Calculated properties

According to DFT (PBEsol), Ni₄MoTi (space group F-43m, No. 216) (remark: doubtful) has a density of states within about 0.2 eV of the Fermi energy of 1.512 states/eV per atom.
At the PBE+D3(BJ) level, Mo₂Se₃Te (space group P3m1, No. 156) (+0.8% biaxial strain in the (0001) plane) shows an out-of-plane strain normal to (0001) of -0.332 %.
At the DFT (PBEsol) level, TiSi₂C₃ (space group P3m1, No. 156) (-3% biaxial strain in the (0001) plane) shows a direction-averaged hole mass m_h (harmonic mean) of 0.836 m₀, an elastic strain energy of 30.04 meV/atom and an average in-plane normal stress (+ tensile, − compressive) of -15.15 GPa.
According to PBE+D3(BJ), Ag₂H₂PCl (space group Pm, No. 6) has a unit cell dimension a of 3.749 angstrom, a b of 4.584 angstrom, a lattice constant c of 6.214 angstrom, a calculated density of 4.513 g/cm³, a mean nearest-neighbour (NN) spacing of 1.679 angstrom and an interaxial angle β in the conventional cell of 101.7 degrees.
According to PBE+U, Mn₃FeLi₂O₈ (space group R-3m, No. 166) has a unit cell dimension a of 5.933 angstrom and a lattice constant c of 14.51 angstrom.
At the PET-OMAD-S (machine-learned potential) level, SiGe (space group Imm2, No. 44) shows an atomic volume of 21 Å³/atom.
At the DFT-LDA level, ReNbS₂Se₂ (space group P3m1, No. 156) shows an E_form of -0.8 eV per atom.
According to optB88-vdW, ZrMoN2 (space group R-3m) (remark: doubtful: it includes the strain energy of another functional's geometry) has an E_form of -1.3 eV per atom.